Computed values

- BaCu2Al3 (Cmcm), neutral Cu vacancy, cell size N_atoms = 24: optPBE-vdW density of states within about 0.4 eV of the Fermi level 0.341 states/eV per atom
- LaPd2SbP (100) (P4/nmm), d_slab = 4.5 Å: r²SCAN mean distance to the nearest neighbour 2.641 Å, distance between the film's outermost nuclei 2.845 Å, shortest distance between two atoms 2.465 Å
- TlNO2 (P3121): MACE-MPA-0 (machine-learned potential) bulk modulus 22 GPa
- ScRhAs (10-10) (P-62m), d_slab = 22.7 Å: r2SCAN+SOC density of states within about 0.2 eV of the Fermi level 0.658 states/eV per atom
- B2 PdCu (Pm-3m), Sn substituting for Cu, 1 in 16: HSE density of states within about 0.4 eV of the Fermi level 0.216 states/eV per atom
- ordered Ba0.5Sr0.25Ca0.25 (Cm), Zr dopant on a Ca site, substituted fraction x = 1/9: rev-vdW-DF2 (remark: doubtful: it includes the strain energy of another functional's geometry) substitution energy 2.4 eV
- Na16Ba6N (Im-3m), neutral Ba on the Na site (6-fold site), cell size N_atoms = 46: r²SCAN mean outward shift of the defect site's first shell of neighbours 0.238 Å, largest shift of a host atom 0.244 Å
- PaP2 (P4/nmm), neutral P vacancy (5-fold site), cell size N_atoms = 24: HSE density of states within about 0.4 eV of the Fermi level 0.539 states/eV per atom
- CaY2Ru, (110) film, about 10 Å thick (on the ordered crystal's own axes), with Sr for the outermost Ca: rev-vdW-DF2 work function 3.0 eV
- SnGe3RuP4 (P1): PET-OMat-S (machine-learned potential) bulk modulus 89 GPa
- Ca2MgZn4Ge3 (P-4m2), In dopant on a Mg site, substituted fraction x = 1/4: BEEF-vdW (remark: doubtful: it includes the strain energy of another functional's geometry) substitution energy 0.3 eV
- wurtzite-stannite MgCu2SiS4, Sb dopant on a Si site, substituted fraction x = 1/4: PBEsol+D3(BJ) (remark: doubtful: the moment doesn't fit the electron count, so bands are partly filled on this k-mesh) net spin moment of the cell 0.892 μB, largest spin moment on one atom 0.121 μB
- MgCd3Te4 (P-43m): LDA formation energy -0.5 eV/atom
- ordered WS0.5Te1.5 (Pm), 2D sheet, 2L: r2SCAN+D3(BJ) mean distance to the nearest neighbour 2.609 Å, height between the outermost atoms 11.07 Å, mean spacing of the layers 7.043 Å
- stibnite Sb2S3 (Pnma), V substituting for Sb (3-fold site), 6.25% V: SCAN+rVV10 net spin moment of the cell 2 μB, largest spin moment on one atom 1.906 μB
- W2MoGe2Si4 (I4mm): r²SCAN lattice constant a 3.246 Å, lattice constant c 23.81 Å, density 9.546 g/cm³, mean distance to the nearest neighbour 2.595 Å, shortest distance between two atoms 2.555 Å